Calculations on monoclinic BiInTe3 (space group P21/m) with HSE06+SOC yield a Seebeck coeff. (intrinsic, 3rd most conductive direction, 300 K) of -142 μV K⁻¹, a Seebeck coeff. (intrinsic, 3rd most conductive direction, 600 K) of -149 μV K⁻¹ and a Seebeck coeff. (intrinsic, 3rd most conductive direction, 900 K) of -115 μV K⁻¹.
Calculations on tetragonal HoAgTe2 (space group P-421m) with HSE06 yield a S (undoped, 900 K) of 55 μV K⁻¹.
With HSE06+SOC, we obtain for orthorhombic BaSi2 a Seebeck tensor component Saa at 600 K without doping of 610 μV K⁻¹, a Seebeck tensor component Saa at 900 K without doping of 396 μV K⁻¹, an intrinsic Seebeck coefficient along the b axis at 600 K of -386 μV K⁻¹, an intrinsic Seebeck coefficient along the b axis at 900 K of -463 μV K⁻¹, a thermopower S (undoped, c direction, 600 K) of -239 μV K⁻¹ and a thermopower S (undoped, c direction, 900 K) of -290 μV K⁻¹.
Calculations on orthorhombic YMgInS4 (space group Imma) with HSE06+SOC yield a S (undoped, 900 K) of -652 μV K⁻¹.
Calculations on NbIrS4 (space group Pmn21) with HSE06+SOC yield a S (undoped, 600 K) of -300 μV K⁻¹ and a S (undoped, 900 K) of -263 μV K⁻¹.
With HSE06+SOC, we obtain for 1T-PtS2 a S (undoped, 600 K) of -419 μV K⁻¹ and a S (undoped, 900 K) of -271 μV K⁻¹.
Calculations on monoclinic Zr3Pd4As4 (space group Pm) with r2SCAN+SOC (remark: The undoped crystal's own electrons and holes change the coefficient by 10 μV/K or more up to 10²⁰ per cm³ at 300 K, up to 10²¹ at 600 K and up to 10²¹ at 900 K, and the second set's often at heavier doping and lower temperature too. Those values, of which some even have their sign reversed, hang on the overlap, and on giving electrons and holes the same relaxation time. r2SCAN can close a real gap. HSE06 gives these bands no gap) yield a thermoelectric power of the undoped crystal along its lowest-resistivity direction at room temperature of -7 μV K⁻¹, a thermoelectric power of the undoped crystal along its lowest-resistivity direction at 600 K of -7 μV K⁻¹, a thermoelectric power of the undoped crystal along its lowest-resistivity direction at 900 K of -7 μV K⁻¹, a thermoelectric power of the undoped crystal along its second-best conducting axis at room temperature of 3 μV K⁻¹, a thermoelectric power of the undoped crystal along its second-best conducting axis at 600 K of 16 μV K⁻¹ and a thermoelectric power of the undoped crystal along its second-best conducting axis at 900 K of 29 μV K⁻¹.
Calculations on monoclinic Ca2Bi2O2Se3 (space group C2/m) with r2SCAN+SOC (remark: The undoped crystal's own electrons and holes change the coefficient by 10 μV/K or more up to 10¹⁸ per cm³ at 900 K, and the second set's often at heavier doping and lower temperature too. Those values hang on the gap, and on giving electrons and holes the same relaxation time. r2SCAN usually makes a gap too narrow. HSE06 gives these bands a gap of 0.97 eV) yield a S (undoped, 600 K) of 144 μV K⁻¹ and a S (undoped, 900 K) of 139 μV K⁻¹.
With r2SCAN+SOC, we obtain for orthorhombic Pd2As (space group Cmc21) (remark: The undoped crystal's own electrons and holes change the coefficient by 10 μV/K or more up to 10²¹ per cm³ at 300 K, up to 10²¹ at 600 K and up to 10²¹ at 900 K, and the second set's often at heavier doping and lower temperature too. Those values, of which some even have their sign reversed, hang on the overlap, and on giving electrons and holes the same relaxation time. r2SCAN can close a real gap. HSE06 gives these bands no gap) a S (undoped, 300 K) of -8 μV K⁻¹, a S (undoped, 600 K) of -4 μV K⁻¹ and a S (undoped, 900 K) of 0 μV K⁻¹.
Calculations on LaAsTe (space group Pnma) with HSE06+SOC yield a S (undoped, 300 K) of -135 μV K⁻¹, a S (undoped, 600 K) of -50 μV K⁻¹ and a S (undoped, 900 K) of -19 μV K⁻¹.
With r2SCAN+SOC, we obtain for orthorhombic NbFeP (space group Pnma) (remark: The undoped crystal's own electrons and holes change the coefficient by 10 μV/K or more up to 10²¹ per cm³ at 300 K, up to 10²¹ at 600 K and up to 10²¹ at 900 K, and the second set's often at heavier doping and lower temperature too. Those values, of which some even have their sign reversed, hang on the overlap, and on giving electrons and holes the same relaxation time. r2SCAN can close a real gap) a thermopower S (undoped, c direction, 300 K) of 5 μV K⁻¹, a thermopower S (undoped, c direction, 600 K) of 13 μV K⁻¹ and a thermopower S (undoped, c direction, 900 K) of 22 μV K⁻¹.
Calculations on Sr2Zn2O2TeSe (space group P3m1) with HSE06+SOC yield a S (undoped, 900 K) of -235 μV K⁻¹.
With r2SCAN+SOC, we obtain for Ta4Ir5Sb5 (space group I-4) (remark: The undoped crystal's own electrons and holes change the coefficient by 10 μV/K or more up to 10¹⁸ per cm³ at 900 K, and the second set's often at heavier doping and lower temperature too. Those values hang on the gap, and on giving electrons and holes the same relaxation time. HSE06 gives these bands a gap of 1.53 eV) a Seebeck tensor component Saa at 600 K without doping of -340 μV K⁻¹, a Seebeck tensor component Saa at 900 K without doping of -276 μV K⁻¹, a thermopower S (undoped, c direction, 600 K) of -361 μV K⁻¹ and a thermopower S (undoped, c direction, 900 K) of -272 μV K⁻¹.
Calculations on monoclinic La4PdO7 (space group C2/m) with r2SCAN+SOC (remark: The undoped crystal's own electrons and holes change the coefficient by 10 μV/K or more up to 10¹⁸ per cm³ at 600 K and up to 10²⁰ at 900 K, and the second set's often at heavier doping and lower temperature too. Those values, of which some even have their sign reversed, hang on the gap, and on giving electrons and holes the same relaxation time. r2SCAN usually makes a gap too narrow. HSE06 gives these bands a gap of 2.17 eV) yield a thermoelectric power of the undoped crystal along its lowest-resistivity direction at 600 K of -436 μV K⁻¹, a thermoelectric power of the undoped crystal along its lowest-resistivity direction at 900 K of -331 μV K⁻¹, a thermoelectric power of the undoped crystal along its second-best conducting axis at 600 K of -538 μV K⁻¹, a thermoelectric power of the undoped crystal along its second-best conducting axis at 900 K of -360 μV K⁻¹, a Seebeck coeff. (intrinsic, 3rd most conductive direction, 600 K) of 70 μV K⁻¹ and a Seebeck coeff. (intrinsic, 3rd most conductive direction, 900 K) of 95 μV K⁻¹.
With r2SCAN+SOC, we obtain for rhombohedral ordered Cd0.2Zn0.8Se (space group R3m) a Seebeck tensor component Saa at 900 K without doping of -514 μV K⁻¹ and a thermopower S (undoped, c direction, 900 K) of -783 μV K⁻¹.
With HSE06+SOC, we obtain for CaAu2SnS4 (space group I222) a S (undoped, 900 K) of -169 μV K⁻¹.
With r2SCAN+SOC, we obtain for orthorhombic Ba2SiN2 (space group Cmce) (remark: The undoped crystal's own electrons and holes change the coefficient by 10 μV/K or more up to 10²⁰ per cm³ at 300 K, up to 10²⁰ at 600 K and up to 10²¹ at 900 K, and the second set's often at heavier doping and lower temperature too. Those values, of which some even have their sign reversed, hang on the overlap, and on giving electrons and holes the same relaxation time. r2SCAN can close a real gap) a thermopower S (undoped, c direction, 300 K) of 5 μV K⁻¹, a thermopower S (undoped, c direction, 600 K) of 5 μV K⁻¹ and a thermopower S (undoped, c direction, 900 K) of 6 μV K⁻¹.
Calculations on monoclinic Ag2InGaTe2Se2 (space group C2) with HSE06+SOC yield a S (undoped, 600 K) of -609 μV K⁻¹ and a S (undoped, 900 K) of -409 μV K⁻¹.
With r2SCAN+SOC, we obtain for tetragonal Cu3VO4 (space group I-42m) (remark: The undoped crystal's own electrons and holes change the coefficient by 10 μV/K or more up to 10²⁰ per cm³ at 600 K and up to 10²⁰ at 900 K, and the second set's often at heavier doping and lower temperature too. Those values, of which some even have their sign reversed, hang on the gap, and on giving electrons and holes the same relaxation time. r2SCAN usually makes a gap too narrow. HSE06 gives these bands a gap of 1.79 eV) a S (undoped, 300 K) of -417 μV K⁻¹, a S (undoped, 600 K) of -264 μV K⁻¹ and a S (undoped, 900 K) of -210 μV K⁻¹.
With r2SCAN+SOC, we obtain for beta-AgBiSe2 (remark: The undoped crystal's own electrons and holes change the coefficient by 10 μV/K or more up to 10¹⁸ per cm³ at 300 K, up to 10¹⁹ at 600 K and up to 10²⁰ at 900 K, and the second set's often at heavier doping and lower temperature too. Those values hang on the gap, and on giving electrons and holes the same relaxation time. r2SCAN usually makes a gap too narrow. HSE06 gives these bands a gap of 0.38 eV) a S (undoped, 300 K) of 112 μV K⁻¹, a S (undoped, 600 K) of 118 μV K⁻¹ and a S (undoped, 900 K) of 119 μV K⁻¹.
With HSE06+SOC, we obtain for CaYCuSe2S (space group Cmcm) a S (undoped, 900 K) of -298 μV K⁻¹.
Calculations on Zr2InC MAX phase with r2SCAN+SOC (remark: The undoped crystal's own electrons and holes change the coefficient by 10 μV/K or more up to 10²¹ per cm³ at 300 K, up to 10²¹ at 600 K and up to 10²¹ at 900 K, and the second set's often at heavier doping and lower temperature too. Those values hang on the overlap, and on giving electrons and holes the same relaxation time. r2SCAN can close a real gap. HSE06 gives these bands no gap) yield a S (undoped, 300 K) of 3 μV K⁻¹, a S (undoped, 600 K) of 8 μV K⁻¹ and a S (undoped, 900 K) of 12 μV K⁻¹.
Calculations on orthorhombic Ag2S (space group Cmcm) with r2SCAN+SOC yield a S (undoped, 900 K) of -332 μV K⁻¹.
With r2SCAN+SOC, we obtain for Mg6Bi2PN (space group Fm-3m) (remark: The undoped crystal's own electrons and holes change the coefficient by 10 μV/K or more up to 10¹⁸ per cm³ at 600 K and up to 10¹⁹ at 900 K, and the second set's often at heavier doping and lower temperature too. Those values hang on the gap, and on giving electrons and holes the same relaxation time. r2SCAN usually makes a gap too narrow. HSE06 gives these bands a gap of 0.61 eV) a S (undoped, 300 K) of -199 μV K⁻¹, a S (undoped, 600 K) of -117 μV K⁻¹ and a S (undoped, 900 K) of -131 μV K⁻¹.